Computed values

At the PET-OMAD-S (machine-learned potential) level, the (001) surface of rock-salt LaAs (Fm-3m) (12.4 Å film) shows a specific surface energy of 0.47 J m-2.
At the GGA-PBEsol level, Cd_Al in AlB2 (P6/mmm) (1 in 8) shows an energy of substitution of 2.43 eV.